r2SCAN+rVV10 predicts that the band of the wag of SiH2 bonded to Ge and Si (one mode per cell) at the reacting site after the step Si2H6(g) → Si2H5* + H* (at the two atoms of one dimer (bare Si and bare Ge)) on otherwise H-terminated Si(001)-2×1 (A_cell = 2.4 nm²) (remark: not checked against measurements; this method's intensities are noisy on Si and Ge, and weak ones by twofold or more; the product may have lower forms) has an out-of-plane IR intensity per cell of 39 km/mol.
GGA-PBEsol gives the band of the rock of CH3 bonded to Si (the highest in wavenumber of 3 such; 2 modes per cell) at the reacting site after the step N-H* + SiMe3Cl → N-SiMe2Cl* + CH4 on β-Si3N4(0001) (NH2: 6.0 nm⁻², NH: 6.0 nm⁻²) (A_cell = 1.5 nm²) (remark: not checked against measurements; the product may have lower forms) an out-of-plane IR intensity per cell of 5.3 km/mol.
rev-vdW-DF2 gives the band of the rock of SiH3 bonded to O (2 modes per cell) at the reacting site before the step O-H* + O-SiH3* → (O)2SiH2* + H2 (earlier: SiH3(NiPr2) binds at O-H and loses NiPr2 as HNiPr2) on amorphous SiO2 with 4.1 OH per nm² (1.5 nm² cell) (remark: not checked against measurements; one small patch, and a learned potential made the glass; less sure, as it couples to atoms that were held) an out-of-plane IR intensity per cell of 38 km/mol.
GGA-PBEsol gives the band of the O-H stretch of hydrogen-bonded OH bonded to two Al (2 modes per cell) at the reacting site before the step O-H* + HfI4 → O-HfI3* + HI on hydroxylated α-Al2O3(0001) with a bridging OH density of 15.3 nm⁻² (A_cell = 1.4 nm²) (remark: not checked against measurements; rough, from few k-points) an IR intensity per cell summed over both in-plane directions of 1400 km/mol.